Simulation summary

ωB97M-V//ωB97X-D3(BJ) run on gas-phase dissociation AlH2(iPr)⁺ → AlH(iPr)⁺ + H (remark: not checked against measurements) finished: dissociation energy at 0 K = 1.56 eV
ωB97M-V//ωB97X-D3(BJ) run on gas-phase dissociation ZrMeCl⁻ → ZrMe⁻ + Cl (remark: not checked against measurements) finished: dissociation energy at 0 K = 5.64 eV
ωB97M-V//ωB97X-D3(BJ) run on gas-phase dissociation RhCp(chd)⁺ → Rh(chd)⁺ + Cp, chd: 1,3-cyclohexadiene (remark: not checked against measurements) finished: dissociation energy at 0 K = 3.59 eV
ωB97M-V//ωB97X-D3(BJ) run on the gas-phase dissociation GeMe(NH2)3⁺ → GeMe(NH2)2⁺ + NH2 (remark: not checked against measurements) finished: dissociation energy at 0 K = 1.23 eV
ωB97M-V//ωB97X-D3(BJ) run on cleavage of free SiCl2I⁺ into SiCl2 and I with the charge retained on the I fragment (remark: not checked against measurements) finished: dissociation energy at 0 K = 3.97 eV
ωB97M-V//ωB97X-D3(BJ) run on gas-phase dissociation MoCl4(OEt)⁺ → MoCl3(OEt) + Cl⁺ (remark: not checked against measurements; far from the other functionals; the ion is at best metastable) finished: dissociation energy at 0 K = 6.47 eV
ωB97M-V//ωB97X-D3(BJ) run on dissociation of SiFCl3⁻ into SiFCl2⁻ and Cl in the gas phase (remark: not checked against measurements) finished: dissociation energy at 0 K = 2.52 eV
ωB97M-V//ωB97X-D3(BJ) run on C2H3⁺ formation via neutral loss of CH3 from C3H6⁺ in the gas phase, parent molecule: propene (remark: not checked against measurements) finished: dissociation energy at 0 K = 3.34 eV
ωB97M-V//ωB97X-D3(BJ) run on gas-phase dissociation CuCl(PMe3)⁻ → Cu(PMe3)⁻ (as loosely held pieces) + Cl (remark: not checked against measurements; the ion is at best metastable; a dipole-bound anion wouldn't show in this basis) finished: dissociation energy at 0 K = 4.05 eV
ωB97M-V//ωB97X-D3(BJ) run on dissociation of WO2I2⁻ into WO2I⁻ and I in the gas phase (remark: not checked against measurements; includes a large, rough spin-orbit shift; spin-contaminated) finished: dissociation energy at 0 K = 3.05 eV
ωB97M-V//ωB97X-D3(BJ) run on dissociation of rearranged OCH2CF3⁺ into CF3CHO and H⁺ in the gas phase, parent molecule: 2,2,2-trifluoroethoxyl radical (remark: not checked against measurements) finished: dissociation energy at 0 K = 6.72 eV
ωB97M-V//ωB97X-D3(BJ) run on gas-phase dissociation Ru(EtCp)Et(CO)2⁻ → Ru(EtCp)Et(CO)⁻ (rearranged) + CO (remark: not checked against measurements) finished: dissociation energy at 0 K = 0.80 eV
ωB97M-V//ωB97X-D3(BJ) run on gas-phase dissociation Zr(NH2)2(NMe2)2⁺ → Zr(NH2)2(NMe2) + NMe2⁺ (remark: not checked against measurements; a ground state's spin is unsure; the ion is taken intact, though it has a lower isomer) finished: dissociation energy at 0 K = 5.58 eV
ωB97M-V//ωB97X-D3(BJ) run on gas-phase dissociation Zr(MeCp)2(OMe)⁺ → Zr(MeCp)2 + OCH3⁺ (rearranged) (remark: not checked against measurements) finished: dissociation energy at 0 K = 6.56 eV
ωB97M-V//ωB97X-D3(BJ) run on gas-phase dissociation AsMe2(NCO)⁺ → AsMe(NCO) + CH3⁺ (remark: not checked against measurements) finished: dissociation energy at 0 K = 3.84 eV
ωB97M-V//ωB97X-D3(BJ) run on gas-phase Cl-loss channel [AlCl3]⁺ → [AlCl2]⁺ + Cl (remark: not checked against measurements) finished: dissociation energy at 0 K = 1.36 eV
ωB97M-V//ωB97X-D3(BJ) run on gas-phase reaction P(SH)2⁻ → P(SH) + SH⁻ (remark: not checked against measurements; a ground state's spin is unsure) finished: dissociation energy at 0 K = 2.25 eV
ωB97M-V//ωB97X-D3(BJ) run on gas-phase dissociation GeMe3(NC4H8)⁺ → GeMe3⁺ + NC4H8, ligand: pyrrolidino (remark: not checked against measurements) finished: dissociation energy at 0 K = 2.47 eV
ωB97M-V//ωB97X-D3(BJ) run on gas-phase Cl-loss channel [AsO2Cl]⁺ → [AsO2]⁺ + Cl (remark: not checked against measurements) finished: dissociation energy at 0 K = 1.55 eV
ωB97M-V//ωB97X-D3(BJ) run on the gas-phase dissociation Mo(tBu)Cl5⁺ (rearranged) → Mo(tBu)Cl4 + Cl⁺ (remark: not checked against measurements) finished: dissociation energy at 0 K = 8.05 eV
ωB97M-V//ωB97X-D3(BJ) run on gas-phase reaction NbO(NH2)2⁻ → Nb(NH2)2 + O⁻ (remark: not checked against measurements) finished: dissociation energy at 0 K = 6.90 eV
ωB97M-V//ωB97X-D3(BJ) run on gas-phase Br-loss channel [SiCl2BrI]⁺ → [SiCl2I]⁺ + Br (remark: not checked against measurements) finished: dissociation energy at 0 K = 1.55 eV
ωB97M-V//ωB97X-D3(BJ) run on gas-phase H-loss channel [Ir(O)H]⁺ → [IrO]⁺ + H (remark: not checked against measurements) finished: dissociation energy at 0 K = 2.99 eV
ωB97M-V//ωB97X-D3(BJ) run on gas-phase dissociation ZrCl3(NEtMe)⁻ → ZrCl2(NEtMe) + Cl⁻ (remark: not checked against measurements) finished: dissociation energy at 0 K = 2.54 eV
ωB97M-V//ωB97X-D3(BJ) run on the gas-phase dissociation SnF3Br⁺ → SnF2Br⁺ + F (remark: not checked against measurements) finished: dissociation energy at 0 K = 2.27 eV
ωB97M-V//ωB97X-D3(BJ) run on gas-phase dissociation Zr(OtBu)4⁻ → Zr(OtBu)3⁻ + OtBu (remark: not checked against measurements; the ion is at best metastable) finished: dissociation energy at 0 K = 4.31 eV
ωB97M-V//ωB97X-D3(BJ) run on gas-phase dissociation Ga(NHMe)3⁺ → Ga(NHMe)2⁺ + NHMe (remark: not checked against measurements) finished: dissociation energy at 0 K = 1.92 eV
ωB97M-V//ωB97X-D3(BJ) run on gas-phase reaction ZrF4(C2H4)⁻ → ZrF3(C2H4) + F⁻ (remark: not checked against measurements) finished: dissociation energy at 0 K = 3.84 eV
ωB97M-V//ωB97X-D3(BJ) run on the gas-phase dissociation Zr(OH)⁻ → Zr + OH⁻ (remark: not checked against measurements; an atom's spin-orbit lowering may be too small) finished: dissociation energy at 0 K = 3.92 eV
ωB97M-V//ωB97X-D3(BJ) run on the gas-phase dissociation WCl3(OH)⁻ → WCl2(OH)⁻ + Cl (remark: not checked against measurements; a ground state's spin is unsure) finished: dissociation energy at 0 K = 4.63 eV
ωB97M-V//ωB97X-D3(BJ) run on cleavage of free AsH2(OH)⁺ into AsH(OH) and H with the charge retained on the H fragment (remark: not checked against measurements) finished: dissociation energy at 0 K = 6.93 eV
ωB97M-V//ωB97X-D3(BJ) run on gas-phase Cl-loss channel [RuCl4]⁺ → [RuCl3]⁺ + Cl (remark: not checked against measurements) finished: dissociation energy at 0 K = 2.26 eV